{"compound": "TlIn2GaBr4", "space_group": "P2/m", "method": "r2SCAN+rVV10", "volume [Å³/atom]": 34.0}
{"compound": "lithium beryllium titanium oxide (Li2BeTiO4)", "space_group": "I-4", "method": "r2SCAN shifted to the HSE06 gap", "refractive index at long wavelengths": 1.82, "electronic permittivity": 3.30, "refractive index at 589 nm": 1.85, "birefringence at long wavelengths": 0.029, "birefringence at 589 nm": 0.031, "Abbe number": 43}
{"compound": "Bi2Ge2Te5", "space_group": "R3m", "method": "r2SCAN+rVV10", "electron effective mass [m_e]": 0.29}
{"compound": "C2HCl5", "space_group": "P2_1/c", "method": "r2SCAN+rVV10", "mean Bader charge (C) [e]": 0.34, "mean Bader charge (H) [e]": 0.16, "mean Bader charge (Cl) [e]": -0.17}
{"compound": "lithium cerium aluminum hydride (Li2CeAlH8)", "space_group": "P-1", "method": "DFT (r2SCAN)", "volume [Å³/atom]": 9.3}
{"compound": "gadolinium palladium silicide (Gd2Pd6Si)", "space_group": "R-3m", "method": "DFT (r2SCAN)", "permittivity at 633 nm (ε1)": 3.6, "permittivity at 633 nm (ε2)": 21}
{"compound": "Cu2Sb2S5", "space_group": "C2/m", "method": "r2SCAN+rVV10", "resistivity times mean free path along worst axis [×10⁻¹⁶ Ω m²]": 55.4}
{"compound": "intermetallic Sc3HfZn4", "space_group": "P4/mmm", "method": "DFT (r2SCAN)", "mean Bader basin volume (Sc) [Å³]": 12.2, "mean Bader basin volume (Hf) [Å³]": 17.2, "mean Bader basin volume (Zn) [Å³]": 23.0}
{"compound": "ScPdAu", "space_group": "I4mm", "method": "DFT (r2SCAN)", "unscreened plasma energy of free electrons [eV]": 4.49, "least unscreened plasma energy over polarisations [eV]": 4.38, "lowest plasmon [eV]": 10.89, "sunlight absorbed by an opaque piece [%]": 50, "daylight through a 10 nm film [%]": 41, "width of hyperbolic range [eV]": 0.00}
{"compound": "YCuOS", "space_group": "P2_1", "method": "DFT (r2SCAN)", "energy above hull [meV/atom]": 138, "cohesive energy [eV/atom]": 5.60, "density [g/cm³]": 4.09}
{"compound": "barium phosphide (Ba2P3)", "space_group": "P2_1/c", "method": "r2SCAN+rVV10", "electron effective mass [m_e]": 1.70}
{"compound": "Fe4Sb12Te", "space_group": "Im-3", "method": "DFT (r2SCAN)", "volume [Å³/atom]": 23.6}
{"compound": "cesium silver uranium sulfide (Cs2AgU2S6)", "space_group": "C2/m", "method": "r2SCAN+rVV10", "band centre from the valence band top (filled shells, U 5f) [eV]": -1.40, "electrons per atom (filled shells, S 3p)": 4.6, "band centre from the valence band top (filled shells, S 3p) [eV]": -2.96}
{"compound": "rubidium cadmium neptunium oxide (Rb4CdNp3O12)", "space_group": "Im-3m", "method": "DFT (r2SCAN)", "formation energy [eV/atom]": -2.67}
{"compound": "IrAgZn2", "space_group": "P4/mmm", "method": "DFT (r2SCAN)", "interband ε2 (0.5 eV)": 14, "interband ε2 (0.75 eV)": 19, "interband ε2 (1 eV)": 12, "interband ε2 (1.25 eV)": 11, "interband ε2 (1.5 eV)": 13, "interband ε2 (2 eV)": 16}
{"compound": "Ba4Zn5Al", "space_group": "I4mm", "method": "DFT (r2SCAN)", "resistivity times mean free path along worst axis [×10⁻¹⁶ Ω m²]": 80.5, "spin polarisation of current [%]": 84}